With r2SCAN-D4//ωB97X-D3(BJ), we obtain for the gas-phase dissociative electron attachment e⁻ + phenol → OPh + H⁻ (remark: not checked against measurements) a 0 K thermochemical threshold energy of 2.82 eV.
With r2SCAN+rVV10, we obtain for the band of the O-H stretch of hydrogen-bonded OH bonded to two Al (one mode per cell) at the reacting site before the step O-H* + O-HfCl3* → (O)2HfCl2* + HCl (earlier: HfCl4 binds at O-H and loses Cl as HCl) on OH-terminated α-Al2O3(0001) with 15.3 bridging OH nm⁻² (1.4 nm² cell) (remark: such values missed their lab check in r2SCAN+rVV10; rough for a hydrogen-bonded group) an anharmonic frequency (Morse estimate) of 3402 cm^-1.
Calculations on a missing O atom next to a missing Zn atom (v_{O}–v_{Zn}) in InGaZnO4 in P2/m, No. 10 (Ga and Zn ordered in rows, charge +1, spin 1/2, on the O site with 2 Ga and 2 Zn at a mean 1.99 Å, about C1 symmetry, nucleus: Ga with 4 O at 1.84 to 1.96 Å, 3.84 Å from the atom with the most spin) with PBEsol on HSE06 geometries (remark: the sign means little, as η is near 1) yield a ⁶⁹Ga quadrupolar coupling constant C_Q of 17.9 MHz.
Calculations on a free-standing brookite TiO2(100) slab with 10 cation layers (indexed on a 9.2 × 5.4 × 5.1 Å cell, bare) with r2SCAN+rVV10 (remark: not checked against measurements) yield an average bond distance in metal layer 1 counting inward from the surface (mean of top and bottom) of 1.852 Å, an average bond distance in metal layer 2 counting inward from the surface (mean of top and bottom) of 1.941 Å, an average bond distance in metal layer 3 counting inward from the surface (mean of top and bottom) of 1.943 Å, an average bond distance in metal layer 4 counting inward from the surface (mean of top and bottom) of 1.943 Å and an average bond distance in metal layer 5 counting inward from the surface (mean of top and bottom) of 1.943 Å.
With transition-state theory on r2SCAN+rVV10, we obtain for the reaction O-H* + HfCl4 → O-HfCl3* + HCl at a full inhibitor layer of 2,2,6,6-tetramethyl-3,5-heptanedione (enol) (bound by Hthd + OH* → C11H19O2* + H2O; 1.7 per nm²) on amorphous HfO2 with 6.7 OH per nm² (1.19 nm² cell, gas at 10 Pa) (remark: not checked against measurements; a surface atom is drawn up, over an unknown barrier; an unconfirmed saddle; one patch of a glass that a learned potential made; with estimated vibrations) a log10 of the attempt frequency for reaction from the adsorbed state in s⁻¹ at 250 °C of 11.4 and a log10(k/s⁻¹) from the adsorbed state at 250 °C of 2.4.
With PBEsol ΔSCF on r2SCAN+rVV10 geometries, we obtain for a surface Ru atom (bonded to 6 Al and 4 Ru, and to C of the adsorbate; 0.1 Å above the adsorbate-free surface's top heavy atom) beside reacted GaMe3 (split into CH3Ga (on Ru), CH3 (on Ru) and CH3 (on Al and Ru)) on clean RuAl(110) (coverage 1.00 per nm²) (remark: its lab check passed, but had no case like this; other products may be lower) a ruthenium 3d5/2 core-electron binding energy shift (ΔCEBE) from the same level in the substrate of 0.12 eV.
With a collision-limit estimate on ωB97M-V//PBE0-D3(BJ), we obtain for the gas-phase reaction [Bi(OH)3]2 → 2 Bi(OH)3 (remark: not checked against measurements) an upper bound on log10(k∞/s⁻¹) at 200 °C of 9.4, an upper bound on log10(k∞/s⁻¹) at 300 °C of 11.2 and an upper bound on log10(k∞/s⁻¹) at 400 °C of 12.4.
With PBEsol on rescaled r2SCAN geometries, we obtain for vacancy-trapped fluorine in W in Pm-3n, No. 223 (the lowest of the inequivalent W sites, F next to 3 W) (remark: not checked against measurements) an E_b of interstitial F to the vacancy (no ZPE, E_b > 0 for attraction) of 3.35 eV and a F–vacancy binding energy (relative to interstitial F, positive for attraction, with r2SCAN ZPE correction) of 3.36 eV.